ordered LiCa₂Zn₀.₅Cd₀.₅ in R-3m, no. 166 was studied in PET-MAD-S 1.6 (machine-learned potential) (remark: without LO-TO splitting), where its highest phonon wavenumber at q = 0 (without LO–TO splitting) equals 269 cm⁻¹.